{"compound": "Ru(C6H6)_ads on ruthenium (10-15)", "method": "optB88-vdW//rev-vdW-DF2", "remark": "the same calculation in rev-vdW-DF2 missed its lab check", "formation energy (reference species: Ru(s), CH4(g), H2(g)) [eV]": 4.08}